{"formula": "Mo2RhPd", "sg": "P4/mmm", "xc": "r2SCAN meta-GGA", "field gradient's asymmetry (Pd)": 0.00, "quadrupole coupling size (Pd) [MHz]": 11.9, "highest NQR line (Pd) [MHz]": 3.58}
{"formula": "Ca2Ru2Ge2C", "sg": "C2/m", "xc": "r2SCAN meta-GGA", "electrons per atom (filled shells, Ru 4d)": 7.4, "band centre from the Fermi level (filled shells, Ru 4d) [eV]": -2.92, "electrons per atom (filled shells, Ge 4s)": 1.5, "band centre from the Fermi level (filled shells, Ge 4s) [eV]": -8.92, "electrons per atom (filled shells, Ge 4p)": 3.2, "band centre from the Fermi level (filled shells, Ge 4p) [eV]": -2.99}